DFT results

- Ag5Pt (Pmmm): HSE06 electronic density of states near the Fermi level (within about 0.4 eV) 0.245 states/eV per atom
- Cu₄FeS₄ (I-42m), uniaxial strain ε = +2% along [001]: HISS mean atomic volume 17.2 Å³/atom
- AuTe2S (Cm): vdW-DF3-opt2 electronic density of states near the Fermi level (within about 0.2 eV) 0.419 states/eV per atom, average Fermi velocity 5.782 10⁵ m/s
- As₂CsCu₃K₂ (R-3m): PBEsol (remark: without LO-TO splitting) highest phonon wavenumber at q = 0 (without LO–TO splitting) 293 cm^-1
- Mo₂O₈Zr (Pmn2₁), uniaxial strain ε = -1% along [001]: r2SCAN (remark: without LO-TO splitting) highest phonon wavenumber at q = 0 (without LO–TO splitting) 1016 cm^-1
- Au₂GeHgSSe₂Te (P1): SG4 (remark: doubtful) average electron effective mass 0.32 mₑ
- ordered Sc₀.₂₅Ga₀.₂₅Al₀.₅N (Cmmm), uniaxial strain ε = +1.5% along [100]: TM mean atomic volume 9.5 Å³/atom
- BaCa2SeO6 (R-3), +2% biaxial strain in the (0001) plane: HLE16 mean electronic dielectric constant ε_∞ 3.309, polarization-averaged long-wavelength refractive index 1.819, extraordinary minus ordinary refractive index 0.005
- Sn₂V₅Zr (P-4m2): PBEsol mean atomic volume 15.9 Å³/atom
- Na₂PbS₂ (P-3m1): WC harmonic average of the effective mass of holes over crystal directions 0.948 mₑ
- SrCdSn2O6 (R3): PBEsol bulk elastic modulus 126 GPa
- AlSb (P6₃/mmc), -2% isotropic strain within the (0001) plane: PBEsol lowest zone-center optical phonon frequency (negative if imaginary) 94.71 cm^-1